First-principles data

## lanthanum scandium antimonide LaScSb (#139), (100) facet, film 4.5 angstroms in thickness
PBEsol results
mean density of states in a window of roughly ±0.2 eV centred on EF: 1.842 states/eV per atom

## zinc-blende aluminum phosphide(110) (#216), film 11.6 angstroms in thickness
r²SCAN results
electron affinity: 4.5 eV